compound & symmetry & case & experiment & theory & remark & result \\
\hline
TiSSe & - & two-dimensional crystal, on the lattice of HfSSe & - & PBE & without LO-TO splitting & highest optical phonon frequency at Γ 298 cm^-1 \\
VSnS4 & P3m1 & - & - & LDA & - & largest local spin magnetic moment μ_spin 1.115 Bohr magnetons \\
AlCu & Pm-3m & at 4 GPa & AlCu (body-centered orthorhombic) at ambient pressure: band gap = 0 eV (metallic, no gap) & r2SCAN & - & calculated bandgap energy 0.00 eV \\
Cd3S2Se & P3m1 & - & - & PBEsol & - & calculated bandgap energy 0.64 eV \\
PdSi & P213 & - & PdSi (Pnma): formation enthalpy = -54 kJ/mol, or -0.28 eV/atom & PBE & - & E_f -0.36 eV per atom \\
TlI & Fm-3m & - & - & rSCAN & doubtful: it includes the strain energy of another functional's geometry & total energy with respect to the Cmcm structure -2.80 meV/atom \\
Cd3ICl5 & - & two-dimensional crystal & - & PBEsol & - & calculated bandgap energy 3.53 eV \\
CoSbO3 & P4mm & +1.6% biaxial strain in the (001) plane & - & rev-vdW-DF2 & - & net magnetization 0.00 μB/atom \\